Calculated properties

According to PBEsol ΔSCF on r2SCAN geometries, a Hf atom (bonded to 7 O at 2.06 to 2.34 Å and 1 N at 2.75 Å; bonded to the added N; 3.4 Å into the amorphous HfO2 from the electrode's outer plane) at N on O's site (2.1 Å into the amorphous HfO2 from the electrode's outer plane) in a stack of amorphous HfO2 between TiN(001) electrodes with 5.2 more O per nm² (remark: atoms' shifts narrowly missed their lab check; one small model of the interface; the stack has a lower, rebuilt form; the oxide's binding energies are probably too high) has a Hf 4f core-level shift relative to the free HfF₄ molecule (solid BE from EF, molecular BE from E_vac) of -8.28 eV.